Computed values

Within r²SCAN+rVV10, AuSb2 in Pnnm is found to have a spectral width of the indefinite-permittivity range of 0.00 eV and an average interband dielectric loss factor ε″ over the 800–2500 nm band of 28.
Within DFT (r2SCAN), NbCoNiB2 in I-4m2 is found to have a spectral width of the indefinite-permittivity range of 0.00 eV and an average interband dielectric loss factor ε″ over the 800–2500 nm band of 35.
LaIr3Pd2 in P6/mmm was studied in DFT (r2SCAN), where its spectral width of the indefinite-permittivity range equals 0.00 eV and its average interband dielectric loss factor ε″ over the 800–2500 nm band equals 53.
Ba2AgZn3Ga4 in P-4m2 was studied in DFT (r2SCAN), where its spectral width of the indefinite-permittivity range equals 0.00 eV and its average interband dielectric loss factor ε″ over the 800–2500 nm band equals 29.